Computed values

## boron nitride in F-43m, vacancy-vacancy pair (V_B–V_N), charge +2, spin 1, about C3v symmetry, nucleus: B with 4 N at 1.56 to 1.57 Å, 2.9 Å from the atom with the most spin, mean of 6 alike
PBEsol on HSE06 geometries results
isotropic ¹¹B hyperfine coupling a: -0.92 MHz
axial ¹¹B hyperfine coupling b (A∥ = a + 2b): 0.33 MHz
quadrupole coupling eQVzz/h of ¹¹B: -0.08 MHz
net spin on the atom (in its Voronoi cell): -0.001 electrons

## gas-phase reaction MoOCl4 + Si(OCH3)(OSiH3)3 → MoO(OSi(OSiH3)3)Cl3 + CH3Cl, second reactant: a molecular model of a methoxy group; surface modeled: silica
ωB97X-D3(BJ) results
activation entropy at 298 K and 1 bar (from separated reactants, singlet path): -216.0 J/(mol K)
zero-point contribution to the activation enthalpy (from separated reactants, singlet path): -2.4 kJ/mol

## gaseous WCl5(NH2), name: amidopentachlorotungsten
B2GP-PLYP-D3(BJ)//ωB97X-D3(BJ) results
remark: not checked against measurements; an electronic state is unsure
vertical electron affinity: 3.29 eV

## wurtzite CoO(0001) with 5.7 bridging OH per nm² (a model of cobalt's native oxide), reaction O-H* + Hf(NMe2)4 → O-Hf(NMe2)3* + HNMe2 (Hf(NMe2)4 = tetrakis(dimethylamido)hafnium) at a full inhibitor layer of acetylacetone (enol) (bound by Hacac + OH* → C5H7O2* + H2O; 2.8 per nm²), 1.40 nm² cell
HSE06-D3(BJ)//r2SCAN+rVV10 results
remark: not checked against measurements
reaction energy (from the separated reactants to the adsorbed products): 0.50 eV
reaction energy (from the separated reactants to the separated products): 0.63 eV

## nickel monosilicide in Pnma, Ni-on-Si antisite (Ni_Si)
r²SCAN results
relaxation volume (96-site supercell): -1.8 Å³
Bader charge of the antisite Ni atom: -0.09 e

## reaction ZrI4* → ZrI3* + I* on Si-terminated ZrSi2(021) (axes c < a < b)
harmonic transition-state theory on r2SCAN+rVV10//rev-vdW-DF2 results
remark: the same calculation in rev-vdW-DF2 missed its lab check on barriers
log10 of the forward rate constant in s⁻¹ (200 °C): 11.7
log10 of the forward rate constant in s⁻¹ (300 °C): 11.8
log10 of the forward rate constant in s⁻¹ (400 °C): 11.9
log10 of the backward rate constant in s⁻¹ (300 °C, per site at unit coverages): 3.8
log10 of the reaction probability per collision from the gas (300 °C): 0.0

## CH3CH2CH3 adsorbed on Mo/Si-terminated tetragonal MoSi2(110)
r2SCAN+rVV10//rev-vdW-DF2 results
remark: the same calculation in rev-vdW-DF2 missed its lab check on binding energies
harmonic free energy of adsorption at 10 Pa (200 °C): 0.57 eV
harmonic free energy of adsorption at 10 Pa (300 °C): 0.78 eV
harmonic free energy of adsorption at 10 Pa (400 °C): 1.00 eV

## gaseous InMe(nBu), name: butyl(methyl)indium
PBE0-D3(BJ)//ωB97X-D3(BJ) results
remark: not checked against measurements
vertical ionization energy: 6.52 eV
adiabatic ionization energy: 5.50 eV
vertical electron affinity: 0.71 eV
adiabatic electron affinity: 1.19 eV
anion vertical detachment energy: 1.38 eV

## CH2CCHC(CH2)OH adsorbed on Si-terminated PtSi(011) (axes b < a < c)
rev-vdW-DF2 results
remark: this method missed its lab check on binding energies
harmonic free energy of adsorption at 10 Pa (200 °C): -1.54 eV
harmonic free energy of adsorption at 10 Pa (300 °C): -1.25 eV
harmonic free energy of adsorption at 10 Pa (400 °C): -0.96 eV

## amorphous indium-zinc oxide (5:1 In:Zn), O atom (neighbours In at 2.18 Å (which has 5 O), In at 2.19 Å (6 O), In at 2.25 Å (5 O), In at 2.42 Å (6 O); 3.49 Å from the defect) at an O vacancy (charge +1; the missing O was bonded to 1 In and 2 Zn; nearest metals Zn at 1.8 Å, In at 2.0 Å, Zn at 2.3 Å, In at 3.1 Å and In at 3.6 Å)
LAK on r2SCAN geometries results
remark: not checked against measurements; a learned potential made the glass; it may ionize in a larger cell; this form is never the stable one in HSE06
isotropic ¹⁷O hyperfine coupling: -36.3 MHz
principal ¹⁷O hyperfine value (smallest in size): -27.3 MHz
principal ¹⁷O hyperfine value (middle in size): -27.4 MHz
principal ¹⁷O hyperfine value (largest in size): -54.2 MHz

## isolated neutral Ba–Pt diatomic system, lowest electronic state found, classical scattering, repulsive part of the potential, vs. center-of-mass energy
scalar-relativistic CCSD(T) results
remark: not checked against measurements
momentum-transfer cross section (at 100 eV): 5.65 Å²
momentum-transfer cross section (at 300 eV): 3.84 Å²

## amorphous InGaZnO4 quenched at 270 K/ps, O atom (bonded to 1 Ga and 2 Zn; 2.78 Å from the defect) at interstitial H (charge -1; as H on metal; nearest metals Ga at 1.6 Å, Ga at 2.0 Å, In at 2.6 Å, Zn at 3.5 Å and Zn at 3.5 Å)
LAK on r2SCAN geometries results
remark: such values missed their lab check; a learned potential made the glass; usually not the lowest form at this charge
quadrupole coupling C_Q of ¹⁷O: 4.95 MHz

## gallium antimonide in F-43m, interstitial Na at the (110) antiphase boundary, defect charge of +1
r2SCAN (VASP) results
Bader charge of Na (on the lowest site in the fault): 0.8 e
shortest Na-Ga distance (on the lowest site in the fault): 2.756 Å
Bader charge of Na (far from the fault): 0.8 e
shortest Na-Ga distance (far from the fault): 2.796 Å

## gaseous MnO2Cl, name: chlorodioxomanganese
B2GP-PLYP-D3(BJ)//ωB97X-D3(BJ) results
remark: not checked against measurements; a ground state's spin is unsure; spin-contaminated
vertical electron affinity: 3.33 eV
anion vertical detachment energy: 3.74 eV

## elementary step SiI2N(C(CH3)(NCH3))(CH3)* → SiI2* + Me-amd* on CoSi(100) with mixed Co/Si termination, Me-amd: N,N'-dimethylacetamidinate
harmonic transition-state theory on r2SCAN+rVV10//rev-vdW-DF2 results
remark: the same calculation in rev-vdW-DF2 missed its lab check on barriers; the slab's lower magnetic state isn't used; further bonds break past the saddle
log10 of the forward rate constant in s⁻¹ (200 °C): 11.7
log10 of the forward rate constant in s⁻¹ (300 °C): 12.0
log10 of the forward rate constant in s⁻¹ (400 °C): 12.2
log10 of the backward rate constant in s⁻¹ (300 °C, per site at unit coverages): 3.4

## Pbcn HfO2 with Sn on 6.25% of the cation sublattice and 3.12% of the O sublattice vacant, uncompensated, zero stress, one Hf30Sn2O62 special quasirandom structure (SQS)
HSE06 on r2SCAN+rVV10 geometries results
remark: not checked against measurements
energy relative to the polar Pca21 phase: 5.9 meV per formula unit